First-principles data

* BaCaGeS4 in P21/m, no. 11, neutral missing Ca atom (v_Ca), 56-atom supercell, referenced to the pure elements: PET-OMAD-S (machine-learned potential) E_f 6.08 eV
* BiSF in P63mc, neutral S interstitial, 24-atom cell, from the pure elements: LDA (remark: doubtful: it includes the strain energy of another functional's geometry) E_f 0.51 eV
* TiAu2Sn in P4/mmm, no. 123, neutral missing Ti atom (v_Ti), 32-atom supercell, referenced to the pure elements: PET-OMat-S (machine-learned potential) E_f 0.90 eV
* PtNi6Ge in P-6m2, no. 187, neutral H interstitial defect (H_i), 24-atom supercell, referenced to the pure elements: MACE-MPA-0 (machine-learned potential) E_f -0.16 eV
* Ca3In4Ge2 in P31m, no. 157, neutral missing In atom (v_In) (9-fold site), 27-atom supercell, referenced to the pure elements: PBEsol (remark: doubtful) E_f 0.32 eV
* MgY2Sn9 in P4/mmm, no. 123, neutral missing Y atom (v_Y), 24-atom supercell, referenced to the pure elements: r2SCAN+D3(BJ)-ATM E_f 2.27 eV
* TaVMn2Ir2Al2 in P-4m2, neutral Mn-on-V antisite, 32-atom cell, from the pure elements: PET-OMat-S (machine-learned potential) E_f 0.60 eV
* Al2S3 in I41md, neutral Al-on-S antisite (2-fold site), 40-atom cell, S-rich: r2SCAN E_f 7.73 eV